MoIrAgCu in No. 156
functional: MACE-MPA-0 (machine-learned potential)
bulk modulus K: 154 GPa